{"formula": "HfZr3N4", "sg": "P4/mmm", "case": "-2.4% biaxial strain in the (001) plane", "xc": "PBE", "remark": "doubtful", "strain energy per atom [meV/atom]": 28.21}